Simulation summary

Within rev-vdW-DF2, MgAg2C2O6 in P-3 is found to have an electron effective mass of 0.68 electron masses.
Co2Pd2Pt in I4mm was studied in EAM (force field), where its lowest optical phonon at the zone centre (negative if imaginary) equals 80.06 cm⁻¹.
Ti4Mn3Fe in P4/mmm was studied in PET-OMat-S (machine-learned potential), where its volume equals 13.2 Å³ per atom.
SrCaSn2O6 in P4/mmm was studied in DD-PBE0, where its theoretical band gap equals 3.86 eV.
O (oxygen) in Cmme was studied in r2SCAN+D3(BJ), where its volume equals 11.8 Å³ per atom.
ScRhPb in Pnma was studied in r2SCAN+SOC, where its volume equals 20.3 Å³ per atom.
Y2GaAlN4 in C2/m was studied in DFT-HSE06, where its volume equals 11.6 Å³ per atom.
Within DFT-r2SCAN, K5AgO2Po in P4/mmm is found to have an elastic Debye temperature of 193.5 K.